Calculated properties

When bulk In2O3 (cubic bixbyite, Ia-3) is measured, the optical gap is 3.75 eV. When Rh2O3(II)-type In2O3 (010) (film 8.4 angstroms in thickness) is calculated with HSE06@PBE, the calculated E_gap is 1.52 eV.

When rock-salt MgTe (110) (film 16.7 angstroms in thickness) is calculated with r2SCAN+SOC (remark: doubtful: it includes the strain energy of another functional's geometry), the E_surf is 0.54 J m⁻².

When a Ge-for-Al substitution (site 1 of 4) in In2Al2AsSb3 [Pm] (1 out of 8) is calculated with DFT-PBE, the lattice parameter a is 9.057 Å, the unit-cell parameter b is 4.453 Å, the unit-cell parameter c is 12.51 Å, the mean dopant-site bond length (CN = 4) is 2.707 Å and the per-atom volume change ΔV/V0 is 0.512 %.

When a freestanding sheet of Zn2PBr [R3m] (4 monolayers) is calculated with PBE+rVV10L, the electron work function is 4.15 eV.

We ran PBE+rVV10L on Ge2Si3C3Sn2 [R3m] and found that its electronic DOS in a window of about ±0.4 eV centered on the Fermi energy is 0.095 states/eV per atom.

When a neutral vacant As site in GaAl2PAs2 [Imm2] (30-atom host supercell) is calculated with PBE+D3 (remark: doubtful: the moment doesn't fit the electron count, so bands are partly filled on this k-mesh), the net μ_spin per cell is 0.790 Bohr magnetons and the maximum spin magnetic moment on a single atom is 0.301 Bohr magnetons.

When the (010) surface of MgScGe2 [Amm2] (8.1 Å film) is calculated with DFT-PBE, the electronic DOS in a window of about ±0.2 eV centered on the Fermi energy is 0.551 states/eV per atom.

When CsCl-type VMn (110) (film 10.2 angstroms in thickness) is calculated with DFT (LDA) (remark: doubtful), the electronic DOS in a window of about ±0.2 eV centered on the Fermi energy is 0.860 states/eV per atom.

When Ti5TaAl2C4 [P3m1] is calculated with DFT-PBEsol, the electronic DOS in a window of about ±0.4 eV centered on the Fermi energy is 0.326 states/eV per atom.

When an O-for-F substitution (site 3 of 3) in ordered Cd0.25Mg0.75F2 [C2/m] (dopant: O, 6.25%) is calculated with RPBE+D3, the net μ_spin per cell is 1 Bohr magnetons and the maximum spin magnetic moment on a single atom is 0.519 Bohr magnetons.

When a film with its surfaces parallel to the (111) planes of MnNi3 (~8 Å thick, outermost Ni replaced by Pd) is calculated with DFT-PBE, the electronic DOS in a window of about ±0.2 eV centered on the Fermi energy is 1.064 states/eV per atom, the DOS spin polarization near EF is -15.23 % and the maximum spin magnetic moment on a single atom is 3.497 Bohr magnetons.

We ran PET-MAD-S 1.6 (machine-learned potential) on Na3HF2 (001) [C2/m] (film 12.7 angstroms in thickness) and found that its E_surf is 0.49 J m⁻².